DFT results

With ωB97M-V//ωB97X-D3(BJ), we obtain for the gas-phase dissociative electron attachment e⁻ + GeMe3(dmae) → GeMe3⁻ + dmae (dmae: 2-dimethylaminoethoxo) (remark: not checked against measurements) a 0 K thermochemical limit for the reaction of 2.79 eV.
With B2GP-PLYP-D3(BJ)//ωB97X-D3(BJ), we obtain for dissociative electron capture by gaseous FeCl₂(CO)₃ to form the FeCl₂(CO)₂⁻ anion and neutral CO (remark: not checked against measurements; a ground state's spin is unsure; spin-contaminated) a 0 K thermochemical limit for the reaction of -2.43 eV.
Calculations on the gas-phase dissociative ionization e⁻ + BH2Me → BHMe⁺ + H + 2 e⁻ with ωB97M-V//ωB97X-D3(BJ) (remark: not checked against measurements) yield a 0 K thermochemical limit for the reaction of 11.31 eV.
With r²SCAN-D4//ωB97X-D3(BJ), we obtain for the gas-phase dissociative ionization e⁻ + HfCp2 → HfCp + Cp⁺ + 2 e⁻ (remark: not checked against measurements; a ground state's spin is unsure) a 0 K thermochemical limit for the reaction of 12.85 eV.
With B2GP-PLYP-D3(BJ)//ωB97X-D3(BJ), we obtain for the gas-phase dissociative electron attachment e⁻ + SiBrI → SiBr + I⁻ (remark: not checked against measurements) a 0 K thermochemical limit for the reaction of -0.02 eV.
Calculations on the gas-phase dissociative electron attachment e⁻ + C2H5Cl → CH3CHCl + H⁻ (parent molecule: chloroethane) with CCSD(T)//ωB97X-D3(BJ) (remark: not checked against measurements) yield a 0 K thermochemical limit for the reaction of 3.40 eV.
With r²SCAN-D4//ωB97X-D3(BJ), we obtain for dissociative electron capture by Ga(OH)₃ in the gas phase giving Ga(OH)₂ + OH⁻ (remark: not checked against measurements) a 0 K thermochemical limit for the reaction of 2.52 eV.
Calculations on CFCl₂⁻ formation by electron attachment to gas-phase CHFCl₂ with loss of a neutral hydrogen atom with CCSD(T)//ωB97X-D3(BJ) (remark: not checked against measurements) yield a 0 K thermochemical limit for the reaction of 2.06 eV.
Calculations on the gas-phase dissociative electron attachment e⁻ + Nb(NtBu)F3 → NbF3 + NtBu⁻ with ωB97M-V//ωB97X-D3(BJ) (remark: not checked against measurements; a ground state's spin is unsure) yield a 0 K thermochemical limit for the reaction of 5.23 eV.
Calculations on the gas-phase ion-pair formation e⁻ + BF3(SMe2) → BF2(SMe2)⁺ + F⁻ + e⁻ with ωB97M-V//ωB97X-D3(BJ) (remark: not checked against measurements) yield a 0 K thermochemical limit for the reaction of 9.06 eV.
With r²SCAN-D4//ωB97X-D3(BJ), we obtain for dissociative electron capture by gaseous GeH₂F to give GeHF + H⁻ (remark: not checked against measurements) a 0 K thermochemical limit for the reaction of 1.31 eV.
With r²SCAN-D4//ωB97X-D3(BJ), we obtain for the reaction BH₃(py)(g) + e⁻ → BH₂(py)(g) + H⁻(g) (py: pyridine) (remark: not checked against measurements) a 0 K thermochemical limit for the reaction of 2.16 eV.
Calculations on the gas-phase dissociative ionization e⁻ + Ru(cod)(CO)2 → Ru(CO)2⁺ + cod + 2 e⁻ (cod: 1,5-cyclooctadiene) with ωB97M-V//ωB97X-D3(BJ) (remark: not checked against measurements; far from the other functionals) yield a 0 K thermochemical limit for the reaction of 9.86 eV.
Calculations on the gas-phase ion-pair formation e⁻ + GaEt2Cl → GaEtCl⁻ + C2H5⁺ + e⁻ with PBE0-D3(BJ)//ωB97X-D3(BJ) (remark: not checked against measurements) yield a 0 K thermochemical limit for the reaction of 9.23 eV.
Calculations on the gas-phase dissociative electron attachment e⁻ + InMe2(O2CH) → InMe(O2CH)⁻ + CH3 with ωB97M-V//ωB97X-D3(BJ) (remark: not checked against measurements) yield a 0 K thermochemical limit for the reaction of 0.92 eV.
With ωB97M-V//ωB97X-D3(BJ), we obtain for electron-impact ion-pair formation from gas-phase P(OH)₂ yielding P(OH)⁺ and OH⁻ (remark: not checked against measurements) a 0 K thermochemical limit for the reaction of 10.71 eV.
With PBE0-D3(BJ)//ωB97X-D3(BJ), we obtain for the gas-phase reaction e + HfHF₂ → HfF₂ + H⁺ + 2e (remark: not checked against measurements; the spin-orbit correction may lower a closed shell slightly too much) a 0 K thermochemical limit for the reaction of 16.68 eV.
Calculations on the gas-phase ion-pair formation e⁻ + NiCp2 → NiCp⁺ + Cp⁻ + e⁻ with r²SCAN-D4//ωB97X-D3(BJ) (remark: not checked against measurements) yield a 0 K thermochemical limit for the reaction of 8.72 eV.
With ωB97M-V//ωB97X-D3(BJ), we obtain for the gas-phase ion-pair formation e⁻ + SnMe2I → SnMe2⁺ + I⁻ + e⁻ (remark: not checked against measurements) a 0 K thermochemical limit for the reaction of 6.49 eV.
Calculations on the gas-phase dissociative ionization e⁻ + IrOCl4 → IrOCl3 + Cl⁺ + 2 e⁻ with B2GP-PLYP-D3(BJ)//ωB97X-D3(BJ) (remark: not checked against measurements) yield a 0 K thermochemical limit for the reaction of 14.17 eV.
With B2GP-PLYP-D3(BJ)//ωB97X-D3(BJ), we obtain for the gas-phase dissociative ionization e⁻ + 2-C4F8 → CF3CFCF + CF3⁺ + 2 e⁻ (parent molecule: (E)-octafluoro-2-butene) (remark: this method's mean absolute error is over its lab check's limit) a 0 K thermochemical limit for the reaction of 13.41 eV.
With CCSD(T)//ωB97X-D3(BJ), we obtain for the gas-phase ion-pair formation e⁻ + AlMe2F → AlMe2⁺ + F⁻ + e⁻ (remark: not checked against measurements) a 0 K thermochemical limit for the reaction of 9.79 eV.
Calculations on dissociative electron capture by gaseous RhOBr₂ to give RhBr₂ + O⁻ with B2GP-PLYP-D3(BJ)//ωB97X-D3(BJ) (remark: not checked against measurements) yield a 0 K thermochemical limit for the reaction of 2.83 eV.
With ωB97M-V//ωB97X-D3(BJ), we obtain for the gas-phase dissociative ionization e⁻ + GaH2(OSiMe3) → GaH(OSiMe3)⁺ (rearranged) + H + 2 e⁻ (remark: not checked against measurements) a 0 K thermochemical limit for the reaction of 10.09 eV.
With ωB97M-V//ωB97X-D3(BJ), we obtain for dissociative electron capture by gaseous SeOF to give SeF + O⁻ (remark: not checked against measurements) a 0 K thermochemical limit for the reaction of 2.79 eV.
With r²SCAN-D4//ωB97X-D3(BJ), we obtain for the gas-phase dissociative ionization e⁻ + SiF2(OMe) → SiF(OMe)⁺ + F + 2 e⁻ (remark: not checked against measurements) a 0 K thermochemical limit for the reaction of 13.97 eV.
With PBE0-D3(BJ)//ωB97X-D3(BJ), we obtain for the gas-phase ion-pair formation e⁻ + TiF4(PH3) → TiF4⁻ + PH3⁺ + e⁻ (remark: not checked against measurements) a 0 K thermochemical limit for the reaction of 8.37 eV.
Calculations on the gas-phase dissociative electron attachment e⁻ + NiCpF → NiF + Cp⁻ with B2GP-PLYP-D3(BJ)//ωB97X-D3(BJ) (remark: not checked against measurements) yield a 0 K thermochemical limit for the reaction of 1.37 eV.
Calculations on the gas-phase reaction e + BHI₂ → BHI + I⁺ + 2e with B2GP-PLYP-D3(BJ)//ωB97X-D3(BJ) (remark: not checked against measurements) yield a 0 K thermochemical limit for the reaction of 13.77 eV.
With PBE0-D3(BJ)//ωB97X-D3(BJ), we obtain for the gas-phase ion-pair formation e⁻ + Ru(Me-amd)(CO)2 → Ru(Me-amd)(CO)⁻ + CO⁺ + e⁻ (Me-amd: N,N'-dimethylacetamidinato) (remark: not checked against measurements) a 0 K thermochemical limit for the reaction of 15.47 eV.
Calculations on the gas-phase dissociative electron attachment e⁻ + SiCl2I2 → SiClI2⁻ + Cl with ωB97M-V//ωB97X-D3(BJ) (remark: not checked against measurements) yield a 0 K thermochemical limit for the reaction of 1.21 eV.
With PBE0-D3(BJ)//ωB97X-D3(BJ), we obtain for the gas-phase ion-pair dissociation e⁻ + HfCl(NH₂)₂ → Hf(NH₂)₂⁺ + Cl⁻ + e⁻ (remark: not checked against measurements) a 0 K thermochemical limit for the reaction of 7.91 eV.